{"compound": "interstitial H near the interface of amorphous SiO2 on amorphous InGaZnO4 (model 2)", "system": "2.0 Å into the amorphous SiO2 from interface 2, bonded to 1 O at charge +1, bonded to 1 Ga + 1 In at charge -1", "method": "HISS", "remark": "one site in one model; one charge is only metastable; its depth differs with its charge; the same calculation in HSE06 missed its lab check", "Et − Ev (+1/-1), a-InGaZnO4 [eV]": 3.97}
{"compound": "an O vacancy with added NH near the interface of amorphous Al2O3 on amorphous InGaZnO4", "system": "0.6 Å into the amorphous Al2O3 from interface 1", "method": "HISS", "remark": "one site in one model; the passivant doesn't stay bonded at the defect; the same calculation in HSE06 missed its lab check", "Et − Ev (+2/+1), a-InGaZnO4 [eV]": 1.50, "Et − Ev (+1/0), a-InGaZnO4 [eV]": 1.72}